Calculated properties

r2SCAN+rVV10 run on bare (0001) face of beta-Si3N4, C atom (bonded to N and 3 C) of intact adsorbed Ta(NtBu)(NEt2)3, surface coverage 0.67 nm⁻² (remark: the surface is metastable, as it has a lower form) finished: bonded C–N distance = 1.44 angstrom, r(C-C) = 1.53 angstrom, vertical position with respect to the top non-H surface atom prior to adsorption = 3.3 angstrom
HSE06 at r2SCAN's lattice run on hafnium oxide (HfO2) (Pca2_1, orthorhombic), nearest-neighbor C_O–N_O pair, q = +3, 3-coordinate O site, point group C1 (remark: the structure may be metastable in r2SCAN) finished: bond length r(C–N) in the defect centre = 1.276 angstrom